Formula & Symmetry & Theory & Result \\
\hline
Hg2Zn3S5 & Imm2 & DFT-HSE06 & lattice parameter a 3.952 angstrom; unit-cell edge length b 19.96 angstrom; c 5.617 angstrom; D$_{calc}$ 5.679 g/cm^3; average nearest-neighbour interatomic distance 2.388 angstrom; shortest nearest-neighbor distance 2.339 angstrom \\
trigonal NaLi$_2$AcP$_2$ & P$\bar{3}$m1, No. 164 & DFT-r2SCAN & lattice parameter a 4.407 angstrom; c 7.252 angstrom \\